compound & space group & system & functional & remark & result \\
\hline
HfTa$_2$Pt$_2$S$_{10}$ (hafnium tantalum platinum sulfide) & C2/m, monoclinic & +1.5% equibiaxial strain in (100) & r2SCAN+D3(BJ) & - & density of states within about 0.4 eV of the Fermi energy 0.312 states/eV per atom; elastic strain energy 3.796 meV/atom; average in-plane stress (σ$_{xx}$ + σ$_{yy}$)/2 (tensile > 0) 1.929 GPa \\
Mg2Sr & I41/amd & - & GGA-PBEsol & - & density of states within about 0.4 eV of the Fermi energy 0.756 states/eV per atom \\
PdPt5Cu2 & I4/mmm & - & r2SCAN+SOC & doubtful & density of states within about 0.4 eV of the Fermi energy 0.849 states/eV per atom \\
VCsSSe$_2$ & P$\bar{1}$, triclinic & - & N12 & - & density of states within about 0.4 eV of the Fermi energy 0.359 states/eV per atom; spin polarization around the Fermi energy -9.55 %; maximum spin magnetic moment on a single atom 0.354 μB \\
Hf2MnNi & Immm & - & WC & - & density of states within about 0.4 eV of the Fermi energy 0.802 states/eV per atom \\
Ba6SrCa2Zn3 & Cmm2 & - & GGA-PBEsol & - & density of states within about 0.4 eV of the Fermi energy 1.171 states/eV per atom \\
CoGe$_2$ (cobalt germanide) & Cmce, orthorhombic & -1.5% equibiaxial strain in (100) & GGA-PBEsol & - & density of states within about 0.4 eV of the Fermi energy 0.418 states/eV per atom; elastic strain energy 5.788 meV/atom; average in-plane stress (σ$_{xx}$ + σ$_{yy}$)/2 (tensile > 0) -4.552 GPa \\
Ti5Ga & Cmmm & - & GGA-PBEsol & - & density of states within about 0.4 eV of the Fermi energy 1.256 states/eV per atom; largest normal-mode wavenumber at the simulation cell's Brillouin-zone center 258.2 cm^-1 \\
MnCoNi$_2$Te$_8$ (manganese cobalt nickel telluride) & C2/m, monoclinic & - & r2SCAN+rVV10 & not the ground state & density of states within about 0.4 eV of the Fermi energy 0.441 states/eV per atom; spin polarization around the Fermi energy 12.35 %; largest normal-mode wavenumber at the simulation cell's Brillouin-zone center 243.5 cm^-1; maximum spin magnetic moment on a single atom 3.546 μB; formation energy referenced to the P2/m phases of CoNiTe$_4$ and MnNiTe$_4$ 9.070 meV/atom \\
Hf$_2$Ti$_3$NbN$_6$ (hafnium titanium niobium nitride) & P$\bar{3}$m1, trigonal & - & GGA-PBEsol & - & density of states within about 0.4 eV of the Fermi energy 0.403 states/eV per atom; Hill shear modulus 173.2 GPa; polycrystalline Young's modulus (Hill) 433.3 GPa; elastic constant C$_{11}$ 499.8 GPa; elastic constant C$_{12}$ 156.2 GPa; elastic constant C$_{13}$ 206.4 GPa \\
B2 GaCo & Pm$\bar{3}$m, cubic & - & r²SCAN & - & density of states within about 0.4 eV of the Fermi energy 0.571 states/eV per atom \\
Hf$_5$TiS$_6$ (hafnium titanium sulfide) & P$\bar{6}$2m, hexagonal & -1% equibiaxial strain in (0001) & r2SCAN-L & - & density of states within about 0.4 eV of the Fermi energy 0.144 states/eV per atom; elastic strain energy 3.232 meV/atom; average in-plane stress (σ$_{xx}$ + σ$_{yy}$)/2 (tensile > 0) -2.751 GPa \\
ordered Sc$_3$SiTe$_{0.5}$Se$_{1.5}$ & C2, monoclinic & - & GGA-PBEsol & doubtful: it relaxed to a cell whose proportions differ from the given one's by over 8% & density of states within about 0.4 eV of the Fermi energy 0.366 states/eV per atom; Hill shear modulus 52.21 GPa; polycrystalline Young's modulus (Hill) 129.3 GPa; largest normal-mode wavenumber at the simulation cell's Brillouin-zone center 353.6 cm^-1; formation energy referenced to the Immm phases of Sc$_3$SiSe$_2$ and Sc$_3$SiTe$_2$ 12.10 meV/atom; Poisson's ratio from the Hill-averaged bulk and shear moduli 0.238 \\
MoTiCN & P$\bar{6}$, hexagonal & using the ZrMoCN cell parameters & BEEF-vdW & - & density of states within about 0.4 eV of the Fermi energy 0.492 states/eV per atom \\
Pt$_3$Si$_2$ (platinum silicide) & Cmcm, orthorhombic & - & HISS & - & density of states within about 0.4 eV of the Fermi energy 0.250 states/eV per atom \\
NbF4 & P21/c & on the lattice of VF4 & r²SCAN & - & density of states within about 0.4 eV of the Fermi energy 0.484 states/eV per atom \\
ZnCu$_3$O$_4$ (zinc copper oxide) & Pm$\bar{3}$m, cubic & - & r2SCAN+D3(BJ) & - & density of states within about 0.4 eV of the Fermi energy 0.537 states/eV per atom; largest normal-mode wavenumber at the simulation cell's Brillouin-zone center 480.6 cm^-1 \\
BiSc$_4$Sb$_3$Se$_4$ & I4mm, tetragonal & - & OFR2 & - & density of states within about 0.4 eV of the Fermi energy 0.446 states/eV per atom \\
Ca$_5$Mg intermetallic & P4/mmm, tetragonal & - & DFT-LDA & doubtful: it relaxed to a cell whose proportions differ from the given one's by over 8% & density of states within about 0.4 eV of the Fermi energy 1.079 states/eV per atom \\
Ir2PdPtO8 & Immm & - & HSE & - & density of states within about 0.4 eV of the Fermi energy 0.326 states/eV per atom; largest normal-mode wavenumber at the simulation cell's Brillouin-zone center 801.8 cm^-1 \\
Sc3Cu2Al & P4/mmm & - & GGA-PBEsol & - & density of states within about 0.4 eV of the Fermi energy 0.742 states/eV per atom \\
ordered Ta$_{1.5}$Nb$_{1.5}$Ru & I4mm, tetragonal & - & HSE & - & density of states within about 0.4 eV of the Fermi energy 0.420 states/eV per atom; largest normal-mode wavenumber at the simulation cell's Brillouin-zone center 249.0 cm^-1; formation energy referenced to the P4/mmm phases of Ta$_3$Ru and Nb$_3$Ru 14.49 meV/atom \\
ScSeO & Cmce & - & GGA-PBEsol & - & density of states within about 0.4 eV of the Fermi energy 0.181 states/eV per atom \\
Sc$_6$CuAuIn$_4$ intermetallic & I4/mmm, tetragonal & +3% equibiaxial strain in (001) & r²SCAN & - & density of states within about 0.4 eV of the Fermi energy 0.698 states/eV per atom; elastic strain energy 6.582 meV/atom; average in-plane stress (σ$_{xx}$ + σ$_{yy}$)/2 (tensile > 0) 1.754 GPa \\